First-principles data

* diamond cubic Si, O<sub>i</sub>-Al<sub>Si</sub> pair, charge 0, spin 1/2, about Cs symmetry, nucleus: Si with 4 Si at 2.31 to 2.36 Å, 2.31 Å from the atom with the most spin: HSE06 (remark: this charge is never the stable one; probably depends on the cell's size; sensitive to the k-mesh; rough, as it's sensitive to the k-mesh; the isotropic part lacks core polarization) ²⁹Si isotropic hyperfine coupling constant -2.90 MHz, b(²⁹Si) (A∥ = a + 2b) -5.28 MHz